Calculated properties

Q: What does r2SCAN+rVV10 with HSE06 band edges give for a S-site vacancy in Ag$_{2}$SnTe$_{2}$S (Cmc2$_{1}$, No. 36) (in the growth environment that most promotes this defect) (remark: further charges may be stable)?
A: The formation energy with Fermi level at valence band top (charge -1) is 1.47 eV and the formation energy with Fermi level at valence band top (charge -2) is 1.68 eV.